r²SCAN+rVV10 predicts that wurtzite-structure AlN containing 25 at.% calcium and 25 at.% tin relative to total cations (relaxed lattice parameters and positions (zero stress), one Al24Ca12Sn12N48 SQS, no configurational averaging) has a cell volume normalized per cation site of 26.14 Å^3, an axial ratio c/a of 1.577 and a ⟨u⟩ of 0.3866. r²SCAN+rVV10 gives the polar Pca2₁ phase of HfO2 with 6.25 cat.% Ca and compensating vacancies on 3.12% of O sites ((001) epitaxial film, biaxial strain of +2%, alloy modelled by one Hf30Ca2O62 SQS, spatially uniform switching by oxygen transit through the metal planes, via Pbcm) a volume per cation site (TS) of 33.48 Å^3 and a computed Eg (at the transition state) of 3.8 eV. r²SCAN+rVV10 gives antipolar orthorhombic (Pbca) Hf0.5Zr0.5O2 with Ga on 12.5% of the cation sites and compensating vacancies on 3.12% of the O sites (clamped to the polar phase's (111) plane at -2% biaxial strain, in its own lowest orientation, one quasi-random Hf14Zr14Ga4O62 cell) a cell volume normalized per cation site of 32.34 Å^3 and an in-plane film stress, averaged over the two in-plane directions (tensile > 0) of -4.6 GPa. r²SCAN+rVV10 gives rs-AlN with 4.17 cation% Ga and 4.17 cation% La (relaxed lattice parameters and positions (zero stress), one Al44Ga2La2N48 SQS, no configurational averaging) a cell volume normalized per cation site of 17.55 Å^3. r²SCAN+rVV10 gives AlN (wurtzite), Y content 8.33% of cation sites ((0001) thin film, -3% epitaxial strain, one Al44Y4N48 SQS supercell, lowest unconstrained path found for ferroelectric switching of 48 f.u.) a volume per cation site (TS) of 21.40 Å^3, a c/a (TS) of 1.706 and a computed Eg (at the transition state) of 4.0 eV. r²SCAN+rVV10 predicts that sphalerite-structure ZnO:(Na,Al) with 4.17 at.% Na and 4.17 at.% Al relative to all cations (relaxed lattice parameters and positions (zero stress), one Zn44Na2Al2O48 SQS, no configurational averaging) has a cell volume normalized per cation site of 23.46 Å^3. r²SCAN+rVV10 predicts that wurtzite-structure ZnO containing 4.17 at.% lithium and 4.17 at.% scandium relative to total cations (zero stress, single Zn44Li2Sc2O48 SQS, lowest-energy unconstrained switching path found, 48 f.u. reversed) has a volume per cation site (TS) of 23.92 Å^3, a c/a (TS) of 1.591 and a computed Eg (at the transition state) of 1.4 eV. r²SCAN+rVV10 predicts that vacancy-compensated In-doped ZnO in the layered hexagonal phase, kept flat, with 12.5% In and 6.25% vacancies per cation site (relaxed lattice parameters and positions (zero stress), one Zn39In6O48 SQS, no configurational averaging) has a cell volume normalized per cation site of 23.14 Å^3 and an axial ratio c/a of 1.312. r²SCAN+rVV10 gives wurtzite AlN with Be on 12.5% of the cation sites and Zr on 12.5% of the cation sites (stress-free, one quasi-random Al36Be6Zr6N48 cell, uniform polarization reversal through the layered hexagonal structure) a volume per cation site (TS) of 20.34 Å^3, a c/a (TS) of 1.297 and a computed Eg (at the transition state) of 1.5 eV. r²SCAN+rVV10 gives vacancy-compensated Sc-doped ZrO2 in the antipolar Pbca structure, 12.5% Sc on cation sites, 3.12% V_O on O sites (coherent with the (001) plane of the polar phase at 0% biaxial strain, in its own most stable orientation, one SQS supercell (Zr28Sc4O62)) a cell volume normalized per cation site of 33.75 Å^3 and an in-plane film stress, averaged over the two in-plane directions (tensile > 0) of 1.6 GPa. r²SCAN+rVV10 gives tin-doped ZrO2 in the polar Pca2_1 phase, Sn on 6.25% of cation sites ((001) thin film under 0% biaxial strain, one quasirandom Zr30Sn2O64 supercell) a cell volume normalized per cation site of 33.90 Å^3, a d_polar, anion average, referenced to fluorite sites of 0.278 Å and an in-plane film stress, averaged over the two in-plane directions (tensile > 0) of 0.0 GPa. r²SCAN+rVV10 gives (Mg, Si) co-doped layered hexagonal GaN with 16.7% Mg and 16.7% Si on the cation sites, layers held flat (Ga32Mg8Si8N48 SQS supercell, one configuration, coherent with wurtzite (0001) at +2% biaxial strain) a cell volume normalized per cation site of 21.33 Å^3, an axial ratio c/a of 1.464 and an in-plane film stress, averaged over the two in-plane directions (tensile > 0) of -9.3 GPa. r²SCAN+rVV10 gives (Na, Ga) co-doped layered hexagonal ZnO with 8.33% Na and 8.33% Ga on the cation sites, layers held flat (relaxed lattice parameters and positions (zero stress), one Zn40Na4Ga4O48 SQS, no configurational averaging) a cell volume normalized per cation site of 22.60 Å^3 and an axial ratio c/a of 1.279. r²SCAN+rVV10 gives non-polar orthorhombic (Pbcn) Hf0.5Zr0.5O2 with Ca on 3.12% of the cation sites and Ta on 6.25% of the cation sites (stress-free, one quasi-random Zr15Hf14Ta2CaO64 cell) a cell volume normalized per cation site of 36.73 Å^3. r²SCAN+rVV10 predicts that polar orthorhombic (Pca21) ZrO2 with Ho on 6.25% of the cation sites and compensating vacancies on 1.56% of the O sites (stress-free, one quasi-random Zr30Ho2O63 cell, uniform polarization reversal through the tetragonal structure) (remark: 4f levels left out) has a volume per cation site (TS) of 34.23 Å^3 and a computed Eg (at the transition state) of 4.1 eV. r²SCAN+rVV10 predicts that the polar Pca2₁ phase of Hf0.75Zr0.25O2 with 12.5 cat.% Gd and compensating vacancies on 3.12% of O sites (zero stress, one Hf21Zr7Gd4O62 SQS supercell, coherent switching path through the t-phase) (remark: 4f levels left out) has a volume per cation site (TS) of 34.10 Å^3 and a computed Eg (at the transition state) of 4.4 eV. r²SCAN+rVV10 gives the polar Pca2₁ phase of ZrO2 with 6.25 cat.% In and compensating vacancies on 1.56% of O sites (ε = -2% (biaxial), (111) film, Zr30In2O63 SQS supercell, uniform P reversal, spacer and polar layers trading places) a volume per cation site (TS) of 33.62 Å^3 and a computed Eg (at the transition state) of 4.0 eV. r²SCAN+rVV10 gives wurtzite GaN with Be on 8.33% of the cation sites and Hf on 8.33% of the cation sites (stress-free, one quasi-random Ga40Be4Hf4N48 cell, uniform polarization reversal through the layered hexagonal structure) a volume per cation site (TS) of 22.33 Å^3, a c/a (TS) of 1.440 and a computed Eg (at the transition state) of 1.9 eV. r²SCAN+rVV10 gives wurtzite-structure AlN containing 12.5 at.% lithium and 12.5 at.% phosphorus relative to total cations (fully relaxed, one Al36Li6P6N48 SQS, uniform switching through the layered hexagonal (P6_3/mmc) structure) a volume per cation site (TS) of 19.32 Å^3, a c/a (TS) of 1.280 and a computed Eg (at the transition state) of 0.9 eV. r²SCAN+rVV10 predicts that wurtzite-structure GaN containing 8.33 at.% lithium and 16.7 at.% silicon relative to total cations (zero stress, single Ga36Si8Li4N48 SQS, lowest-energy unconstrained switching path found, 48 f.u. reversed) has a volume per cation site (TS) of 22.29 Å^3, a c/a (TS) of 1.651 and a computed Eg (at the transition state) of 1.3 eV. r²SCAN+rVV10 predicts that wurtzite-structure GaN containing 12.5 at.% zinc and 12.5 at.% tin relative to total cations (zero stress, single Ga36Zn6Sn6N48 SQS, lowest-energy unconstrained switching path found, 48 f.u. reversed) has a volume per cation site (TS) of 24.23 Å^3, a c/a (TS) of 1.644 and a computed Eg (at the transition state) of 0.8 eV. r²SCAN+rVV10 gives ZrO2 in space group Pca2₁ (No. 29) ((011) film, εxx = εyy = +3%, lowest unconstrained switching pathway found, 32 f.u. switched) a volume per cation site (TS) of 34.91 Å^3 and a computed Eg (at the transition state) of 4.3 eV. r²SCAN+rVV10 predicts that HfO2 in the tetragonal P42/nmc phase with 6.25% scandium and 6.25% phosphorus substitution on the cation sublattice (relaxed lattice parameters and positions (zero stress), one Hf28Sc2P2O64 SQS, no configurational averaging) (remark: the tetragonal cell is distorted, and is tetragonal only on average) has a cell volume normalized per cation site of 32.99 Å^3. r²SCAN+rVV10 gives vacancy-compensated La-doped ZrO2 in the antipolar Pbca structure, 6.25% La on cation sites, 1.56% V_O on O sites (coherent with the (111) plane of the polar phase at -3% biaxial strain, in its own most stable orientation, one SQS supercell (Zr30La2O63)) a cell volume normalized per cation site of 33.15 Å^3 and an in-plane film stress, averaged over the two in-plane directions (tensile > 0) of -12.3 GPa. r²SCAN+rVV10 predicts that ZrO2, polar orthorhombic Pca21 structure, O sublattice 3.12% vacant with no charge compensation ((001) film, 0% biaxial, Zr32O62 cell, uniform switching via Pbcm (O across cation planes)) has a volume per cation site (TS) of 32.61 Å^3 and a computed Eg (at the transition state) of 1.9 eV. r²SCAN+rVV10 predicts that polar orthorhombic (Pca21) Hf0.5Zr0.5O2 with Ba on 6.25% of the cation sites and compensating vacancies on 3.12% of the O sites ((111) film at 0% biaxial strain, one quasi-random Hf15Zr15Ba2O62 cell) has a cell volume normalized per cation site of 34.12 Å^3, a d_polar, anion average, referenced to fluorite sites of 0.296 Å and an in-plane film stress, averaged over the two in-plane directions (tensile > 0) of -0.2 GPa. r²SCAN+rVV10 predicts that polar orthorhombic (Pca21) HfO2 with Sc on 12.5% of the cation sites and compensating vacancies on 3.12% of the O sites ((111) film at +2% biaxial strain, one quasi-random Hf28Sc4O62 cell, uniform polarization reversal with oxygen crossing the cation planes, through Pbcm) has a volume per cation site (TS) of 33.43 Å^3 and a computed Eg (at the transition state) of 4.1 eV. r²SCAN+rVV10 gives centrosymmetric orthorhombic (Pbcn) HfO2 with Ce dopants on 12.5% of the metal sites (coherent with the (001) plane of the polar phase at -2% biaxial strain, in its own most stable orientation, one SQS supercell (Hf28Ce4O64)) a cell volume normalized per cation site of 36.25 Å^3 and an in-plane film stress, averaged over the two in-plane directions (tensile > 0) of -3.0 GPa. r²SCAN+rVV10 gives (Zn, Ti) co-doped layered hexagonal AlN with 16.7% Zn and 16.7% Ti on the cation sites, layers held flat (Al32Zn8Ti8N48 SQS supercell, one configuration, coherent with wurtzite (0001) at -1% biaxial strain) a cell volume normalized per cation site of 19.41 Å^3, an axial ratio c/a of 1.459 and an in-plane film stress, averaged over the two in-plane directions (tensile > 0) of -35.6 GPa. r²SCAN+rVV10 predicts that rs-GaN with 8.33 cation% Mg and 4.17 cation% Ta (relaxed lattice parameters and positions (zero stress), one Ga42Mg4Ta2N48 SQS, no configurational averaging) has a cell volume normalized per cation site of 18.98 Å^3. r²SCAN+rVV10 gives phosphorus-substituted Al0.67Sc0.33N in the wurtzite structure at an anion-site concentration of 4.17% (zero stress, single Al32Sc16P2N46 SQS, lowest-energy unconstrained switching path found, 48 f.u. reversed) a volume per cation site (TS) of 24.11 Å^3, a c/a (TS) of 1.558 and a computed Eg (at the transition state) of 2.6 eV. r²SCAN+rVV10 predicts that vacancy-compensated Li-doped wurtzite ZnO (Li on 4.17% of cation sites, vacancies on 2.08% of O sites) (fully relaxed, one Zn46Li2O47 SQS, uniform switching through the layered hexagonal (P6_3/mmc) structure) has a volume per cation site (TS) of 22.39 Å^3, a c/a (TS) of 1.298 and a computed Eg (at the transition state) of 1.3 eV.